Computed values

r²SCAN gives the (100) surface of Sr3MoN4 in C2/c (ending in N over N and Sr, from the bulk band edges) an electron affinity (EA) of 2.10 eV.